Calculated properties

R8 Ge, (10-10) slab, 9.3 Å film, hydrogen-capped by RPBE (remark: doubtful: it includes the strain energy of another functional's geometry) -> surface energy relative to the bulk and H2 molecules 0.249 J/m²
3C-SiC [F-43m], (110) surface, 6.2 Å film, hydrogen-capped by PBE+D3(BJ) -> surface energy relative to the bulk and H2 molecules 0.187 J/m²
SnSi7 [Cmm2], (010) slab, 9.5 Å film, hydrogen-capped by DFT (PBEsol) -> surface energy relative to the bulk and H2 molecules 0.376 J/m²
Ge3Si [P3m1], (11-20) slab, 6.0 Å film, hydrogen-capped by MACE-MPA-0 (machine-learned potential) -> surface energy relative to the bulk and H2 molecules 0.261 J/m²
diamond (C), (110) slab, 16.4 Å film, hydrogen-capped by rSCAN (remark: doubtful: it includes the strain energy of another functional's geometry) -> surface energy relative to the bulk and H2 molecules -0.902 J/m²
SnSi3 [Fmm2], (010) slab, 14.4 Å film, hydrogen-capped by DFT (PBE) (remark: doubtful: it includes the strain energy of another functional's geometry) -> surface energy relative to the bulk and H2 molecules 0.281 J/m²
GeSi2 [C2/m], (100) slab, 11.8 Å film, hydrogen-capped by DFT (PBE) -> surface energy relative to the bulk and H2 molecules 0.243 J/m²
zinc-blende SnGe, (110) slab, 10.8 Å film, hydrogen-capped by DFT (PBEsol) -> surface energy relative to the bulk and H2 molecules 0.424 J/m²
SnSi2 [P3m1], (11-20) slab, 8.3 Å film, hydrogen-capped by MACE-MPA-0 (machine-learned potential) -> surface energy relative to the bulk and H2 molecules 0.108 J/m²
Sn2GeSi [C2/m], (001) surface, 22.5 Å film, hydrogen-capped by MACE-MPA-0 (machine-learned potential) -> surface energy relative to the bulk and H2 molecules 0.672 J/m²
GeSi3 [Fmm2], (100) slab, 7.8 Å film, hydrogen-capped by DFT (LDA) -> surface energy relative to the bulk and H2 molecules 0.064 J/m²
R8 Si [R-3], (10-10) slab, 8.9 Å film, hydrogen-capped by DFT (LDA) (remark: doubtful: it includes the strain energy of another functional's geometry) -> surface energy relative to the bulk and H2 molecules 0.060 J/m²
zinc-blende SiGe, (110) slab, 7.9 Å film, hydrogen-capped by DFT (PBE) -> surface energy relative to the bulk and H2 molecules 0.233 J/m²
Si5C [I-4m2], (100) slab, 7.1 Å film, hydrogen-capped by PBEsol+D3(BJ) (remark: doubtful: it includes the strain energy of another functional's geometry) -> surface energy relative to the bulk and H2 molecules -0.053 J/m²
SnGeSi4 [Imm2], (010) surface, 18.0 Å film, hydrogen-capped by PET-MAD-S 1.6 (machine-learned potential) -> surface energy relative to the bulk and H2 molecules 0.255 J/m²
Sn2SiGe3 [Imm2], (100) surface, 8.3 Å film, hydrogen-capped by PET-OMAD-S (machine-learned potential) -> surface energy relative to the bulk and H2 molecules 0.321 J/m²
SnGe3 [R3m], (11-20) slab, 6.4 Å film, hydrogen-capped by DFT (PBE) -> surface energy relative to the bulk and H2 molecules 0.328 J/m²
SnSi2Ge3 [Imm2], (010) slab, 6.1 Å film, hydrogen-capped by PET-OMAD-S (machine-learned potential) -> surface energy relative to the bulk and H2 molecules 0.222 J/m²
SnGeSi [C2/m], (001) slab, 16.0 Å film, hydrogen-capped by PBE+D3(BJ) (remark: doubtful: it includes the strain energy of another functional's geometry) -> surface energy relative to the bulk and H2 molecules 0.754 J/m²
SnSi5 [P3m1], (11-20) surface, 6.0 Å film, hydrogen-capped by DFT (PBEsol) -> surface energy relative to the bulk and H2 molecules 0.124 J/m²
Si2GeSn [R3m], (11-20) surface, 8.2 Å film, hydrogen-capped by DFT (PBEsol) -> surface energy relative to the bulk and H2 molecules 0.212 J/m²
Si3GeSn2 [Imm2], (100) surface, 8.2 Å film, hydrogen-capped by DFT (PBEsol) -> surface energy relative to the bulk and H2 molecules 0.187 J/m²